At the r2SCAN meta-GGA level, interstitial B at the 90° Shockley partial in Si [Fd-3m] (Burgers vector 1/6⟨112⟩, line along ⟨110⟩, glide plane (111), core structure: glide set, with the single-period reconstruction, one defect per 15.4 Å of line) (remark: this method missed its lab check) shows a defect–dislocation binding energy at EF = EV + 0.08 eV, positive for attraction of 1.79 eV and a defect–dislocation binding energy at EF = EV + 0.59 eV, positive for attraction of 2.49 eV.